compound, case, functional, remark, result
β-Si3N4(0001) with 6.0 OH and 6.0 NH per nm², "C atom (in C2H5Zn; bonded to 3 H and C) of the adsorbed product of the step O-H* + ZnEt2 → O-ZnEt* + C2H6, coverage 0.67 per nm²", PBEsol ΔSCF on r2SCAN+rVV10 geometries, "its lab check passed, but had no case like this; the surface is metastable, as it has a lower form; the product may have lower forms", BE(C 1s) relative to E_vac of the surface prior to adsorption (single-line experimental calibration) 290.05 eV
p(2×2) asymmetric-dimer phase of clean Si0.5Ge0.5(100), "C atom (bonded to 2 O, and to Ge of the surface) of intact adsorbed CO2, coverage 0.82 per nm²", HSE06 ΔSCF on r2SCAN+rVV10 geometries, "one random arrangement of the alloy; less sure, as electrons probably drifted into a level that the hole pulls down", BE(C 1s) relative to E_vac of the surface prior to adsorption (single-line experimental calibration) 292.14 eV
pristine GaN(10-10), "C atom (bonded to 2 F and C, and to N of the surface; one of 2 alike) of intact adsorbed hexafluorobutadiene, coverage 1.01 per nm²", HSE06 ΔSCF on r2SCAN+rVV10 geometries, "its lab check passed, but had no case like this", BE(C 1s) relative to E_vac of the surface prior to adsorption (single-line experimental calibration) 294.65 eV
hydroxylated (-111) surface of monoclinic HfO2 with 2.3 terminal and 2.3 bridging OH groups per nm², "C atom (in C11H19O2; bonded to H and 2 C) of reacted 2,2,6,6-tetramethyl-3,5-heptanedione (enol) (split into C11H19O2 (on Hf) and H (on O)), coverage 0.57 per nm²", PBEsol ΔSCF on r2SCAN+rVV10 geometries, "its lab check passed, but had no case like this; other products may be lower", BE(C 1s) relative to E_vac of the surface prior to adsorption (single-line experimental calibration) 289.36 eV
α-cristobalite SiO2(101) with OSiMe3 and OH coverages of 2.4 and 2.4 nm⁻², "C atom (in a molecule with no bond to the surface; bonded to 3 H and N; one of 6 alike) of intact adsorbed SiH(NMe2)3, coverage 0.61 per nm²", PBEsol ΔSCF on r2SCAN+rVV10 geometries, "its lab check passed, but had no case like this; one of several forms of this termination", BE(C 1s) relative to E_vac of the surface prior to adsorption (single-line experimental calibration) 290.24 eV
pristine Co(0001), "C atom (bonded to H and 2 C, and to 2 Co of the surface; one of 2 alike) of intact adsorbed thiophene, coverage 1.19 per nm²", RPBE ΔSCF on r2SCAN+rVV10 geometries, "its lab check passed, but had no case like this; at best metastable, as a reacted form is lower", "C 1s BE (vs. E_F, one-point calibration to experiment) 284.63 eV"
Si(100)-(2×1):F with F–Si–Si–F dimers, "C atom (bonded to 3 H and N; C-N 1.45 Å; one of 6 alike) of intact adsorbed Sn(NMe2)4, coverage 0.85 per nm²", HSE06 ΔSCF on r2SCAN+rVV10 geometries, "its lab check passed, but had no case like this; at best metastable, as a reacted form is lower", BE(C 1s) relative to E_vac of the surface prior to adsorption (single-line experimental calibration) 291.91 eV
"Ru(0001)-p(2×2)-O (θ = 1/4, hcp sites)", "C atom (in C12H9Co2O6; bonded to O and Co, and to O and Ru of the surface) of reacted dicobalt hexacarbonyl tert-butylacetylene (split into C12H9Co2O6 (on O and Ru) and H (on Ru)), coverage 0.57 per nm²", RPBE ΔSCF on r2SCAN+rVV10 geometries, "its lab check passed, but had no case like this; other products may be lower", "C 1s BE (vs. E_F, one-point calibration to experiment) 286.34 eV"
bare Cu(111), "C atom (in C11H10Co2O5; bonded to 2 C and 2 Co) of the adsorbed product of the step CCTBA → CO* + C11H10Co2O5* (CCTBA dissociates at its Co-C bond), coverage 1.14 per nm²", RPBE ΔSCF on r2SCAN+rVV10 geometries, "its lab check passed, but had no case like this; the product may have lower forms", "C 1s BE (vs. E_F, one-point calibration to experiment) 283.94 eV"
"hydroxylated monoclinic ZrO2(-111), with 4.5 bridging OH per nm²", "C atom (bonded to 3 H and N; C-N 1.46 Å; one of 7 alike) of intact adsorbed Zr(NMe2)4, coverage 0.75 per nm²", r2SCAN ΔSCF on r2SCAN+rVV10 geometries, "its lab check passed, but had no case like this; a bond of the surface opens", BE(C 1s) relative to E_vac of the surface prior to adsorption (single-line experimental calibration) 289.86 eV
bare β-Ga2O3(010), "C atom (in C3H9Si; bonded to 3 H and Si; one of 3 alike) of reacted SiHMe3 (split into C3H9Si (on O) and H (on Ga)), coverage 0.73 per nm²", r2SCAN ΔSCF on r2SCAN+rVV10 geometries, "its lab check passed, but had no case like this; the surface is metastable, as it has a lower form; other products may be lower", BE(C 1s) relative to E_vac of the surface prior to adsorption (single-line experimental calibration) 289.76 eV
bare Pt(111), "C atom (in CO; bonded to O, and to 3 Pt of the surface) of the adsorbed product of the step Ni(CO)4 → Ni(CO)3* + CO*, coverage 0.94 per nm²", r2SCAN ΔSCF on r2SCAN+rVV10 geometries, "its lab check passed, but had no case like this; the program warned about the relaxation's electronic state; the product may have lower forms", "C 1s BE (vs. E_F, one-point calibration to experiment) 285.76 eV"